Computed values

MgSiO3 (amorphous), reaction Mg-O + HF → Mg-F + H-O of one molecule with one Mg-O bond, at one 2.02 Å bond picked for a low product, with the attacked Mg bonded to 5 O, and the leaving O to 1 Si and 2 Mg at angles of 91° and 137° to the bond, in the product; r²SCAN+rVV10 (remark: a learned potential made the glass; other bonds change too); distance of the departing oxygen atom from the attacked magnesium atom: 3.50 Å; Mg···F separation of the attacked centre and the guest molecule's F: 1.89 Å; distance d(F–H) between the molecule's F and the H being transferred: 5.28 Å; r(leaving O···transferred H): 0.99 Å